First-principles data

Task: estimate the HSE06 result for MgInCl3 (Pm-3m).
Answer: computed band gap 4.39 eV

Task: estimate the HSE06 result for InAl3N2As2 (P3m1) (+0.5% biaxial strain in the (11-20) plane).
Answer: computed band gap 0.00 eV

Q: What does HISS give for Cs3CuF6 (P-1) (at 4 GPa)?
A: The computed band gap is 4.81 eV.

Task: estimate the M06-2X result for In2Al2P3Sb (Cm).
Answer: computed band gap 3.56 eV

Task: estimate the TM result for MnFeZn4 (P4/mmm).
Answer: computed band gap 0.00 eV

Task: estimate the LDA result for titanium tritelluride (TiTe3) (P21/m) (at 8 GPa).
Answer: computed band gap 0.00 eV

Task: estimate the LDA result for aluminum antimonide (AlSb) (+2.25% shear strain between [110] and [001]).
Answer: computed band gap 0.99 eV
Measurements on unstrained AlSb (zincblende, F-43m) find a band gap of 1.6 eV (0 K).

Task: estimate the r2SCAN-L result for MgInZr8Ag2 (I4/mmm).
Answer: computed band gap 0.00 eV

Task: estimate the M06-SX result for Bi2PbSnO6 (R-3).
Answer: computed band gap 2.78 eV

Q: What does r2SCAN+D3(BJ) give for VRh (Cmmm)?
A: The computed band gap is 0.00 eV.

Q: What does HSE06 give for InAl3As4 (P-43m) (+0.8% uniaxial strain along [001])?
A: The computed band gap is 2.16 eV.

Q: What does PBEsol give for SrHg2 (Cmmm)?
A: The computed band gap is 0.00 eV.